- Ge_Cu in a-Cu₅₀Zr₅₀, mean over sites: r²SCAN (remark: not checked against measurements; a learned potential made the glass; only 2 sites gave a value; sites were chosen for an easy hop of the host's atom) defect-pair binding energy with a neighbouring V_Cu (positive: attractive, negative: repulsive) 0.06 eV